First-principles data

With HSE06, we obtain for C₉H₁₁ClN₄ in P1̄ a calculated smallest valence-to-conduction band separation at the same k-point of 4.00 eV and a bandgap calculated with spin–orbit coupling (SOC) of 3.99 eV.

With r2SCAN, we obtain for AuBaGe₃Sr in Fmmm a reflectance at 450 nm of 41 %, a reflectance at 550 nm of 43 %, a reflectance at 633 nm of 43 % and a reflectance at 650 nm of 42 %.